{"formula": "tetragonal YGeS", "sg": "P4/nmm", "xc": "rMS-RPBEl", "volume [Å³ per atom]": 21.1}
{"formula": "orthorhombic ordered Ge₀.₈Sn₀.₂Te", "sg": "Immm", "xc": "GGA-PBEsol", "shear modulus (Hill average) [GPa]": 38.36, "Young's modulus (Hill average) [GPa]": 92.83, "Poisson's ratio (Hill average)": 0.210, "longitudinal speed of sound in a polycrystal [km/s]": 4.013, "transverse speed of sound in a polycrystal [km/s]": 2.431, "elastic Debye temperature [K]": 267.3}